Calculated properties

Within HISS, a Si dangling bond (backed by three O) with Al in place of the Si near the interface of SiO2 on Si0.75Ge0.25(110) strained to Si (4.3 Å into the amorphous SiO2 from interface 2) (remark: one site in one model; a hybrid's energy for a metal is a doubtful reference; not checked against measurements) is found to have a passivation reaction energy (negative if exothermic) exchanging atoms with fcc Al and Si (Fermi level at mid-gap of Si0.75Ge0.25) of -1.62 eV.
Within DFT (r2SCAN), Al substituting for the Si atom at a dangling-bond site (three O back bonds) near the interface between SiO2 and the polar faces of 4H-SiC (4.6 Å into the amorphous SiO2 from interface 1, the Si face, (0001), of 4H-SiC against SiO2) (remark: one site in one model; not checked against measurements) is found to have a passivation reaction energy (negative if exothermic) exchanging atoms with fcc Al and Si (Fermi level at mid-gap of 4H-SiC) of -1.55 eV.